First-principles data

| crystal | space group | case | theory | Q_Bader(Mn), q = +2 [e] |
|---|---|---|---|---|
| AlIn3As4 | P-43m, No. 215 | Mn in an interstitial position, alloy with ordered site occupancies | r2SCAN+rVV10 | 0.92 |